DFT results

crystal	space group	system	theory	remark	work function [eV]
Hf2Ir(100) slab	No. 139	4.9-Å-thick slab	SG4	-	3.97
TaWMo2	-	(010)-cut slab, film thickness ~9 Å, plane indexed on the ordered lattice, Ti replacing the outermost Mo atoms	DFT (r2SCAN)	-	4.78
Ru2Co2NiAl5(010) slab	No. 38	8.1-Å-thick slab	DFT (r2SCAN)	-	4.85
YCo2Zn(11-20) slab	No. 160	6.0-Å-thick slab	hybrid DFT (HSE06)	doubtful	3.68